Calculated properties

BaSrTi2O6 (Fm-3m) by revPBE (remark: doubtful: it includes the strain energy of another functional's geometry) → ΔE_mix vs. Pm-3m SrTiO3 and Pm-3m BaTiO3 5.718 meV/atom